Calculated properties

r²SCAN predicts that CaCuAuGa2 (I-4m2) has a maximum ρλ over the transport axes of 11.0 ×10⁻¹⁶ Ω m².
r²SCAN predicts that the 99Ru Mössbauer spectrum of RuZn3 (Pm-3m, No. 221) has a δ(Ru) relative to metallic Ru of -0.74 mm/s and a signed quadrupole coupling constant (QCC) of Ru of 0.00 mm/s.
r2SCAN+U predicts that Mn2(PO4)Cl (Pna21, No. 33) has an E(VB) − E(VB−1) in the spin channel of the valence-band maximum of 0.00 eV.
r²SCAN predicts that Sr2CaYS4 (P2/m, No. 10) has a Fermi-level density of states of 0.23 per eV per atom.
r²SCAN predicts that La2Ni15Cu2 (R-3m) has an E_form of -0.1 eV/atom.
r²SCAN gives Zr2Co3CuAl2 (P3m1, No. 156) a volume per atom of 15 Å³ per atom.
r2SCAN+U+rVV10 shifted to the HSE06 gap gives TlFe2PdCl8 (C2/m, No. 12) an E_onset (direct absorption, α = 10/μm) of 1.81 eV and an ideal PCE at 0.5 μm absorber thickness (direct transitions only) of 30.0 %.
r2SCAN+rVV10 predicts that AgMoBrCl6 (P1) has an electron band mass of 2.00 m0.
r²SCAN gives tetragonal TaRu a L* of 76, an a* value of 2, a CIELAB b* (+ yellow, − blue) of -6 and a C*_ab of 6.
r²SCAN gives La2Co2GaC (Immm, No. 71) a calculated electronic band gap of 0.0 eV.
r²SCAN gives LaRhGa11 (C2/m, No. 12) a Fermi-level density of states of 0.35 per eV per atom.
r2SCAN+U predicts that CoMnCrO4 (Imma) has a C44 of 85.3 GPa, a C55 of 88.6 GPa and a C66 of 42.5 GPa.